Computed values

We ran LAK on r2SCAN geometries on an O atom (neighbours Ga at 2.04 Å (which has 5 O), In at 2.09 Å (5 O), In at 2.19 Å (6 O), In at 2.32 Å (4 O); 2.78 Å from the defect) at an O vacancy (charge +1; the missing O was bonded to 1 In, 1 Ga and 1 Zn; nearest metals In at 2.0 Å, Zn at 2.0 Å, Ga at 2.6 Å, Ga at 3.2 Å and In at 3.8 Å) in amorphous InGaZnO4 (cooled at 3 K/ps) (remark: not checked against measurements; a learned potential made the glass; it may ionize in a larger cell; this form is never the stable one in HSE06) and found that its isotropic ¹⁷O hyperfine coupling is -57.2 MHz, its principal ¹⁷O hyperfine value (smallest in size) is -51.4 MHz, its principal ¹⁷O hyperfine value (middle in size) is -51.6 MHz and its principal ¹⁷O hyperfine value (largest in size) is -68.5 MHz.